Computed values

NiMg3Sb (space group R3m) by PET-OMat, harmonic, on a structure that the potential relaxed and DFT didn't → lowest Γ-point optical phonon frequency from a machine-learned potential (negative if imaginary) 7 cm-1, highest zone-centre mode wavenumber from an ML force field neglecting LO/TO splitting 402 cm-1, lowest vibrational wavenumber among modes that double the unit cell (machine-learned force field, negative when imaginary) -73 cm-1, wavenumber of the largest imaginary mode from a machine-learned force field (written as negative, 0 if absent) -73 cm-1, upper limit of the phonon spectrum predicted by an ML potential 402 cm-1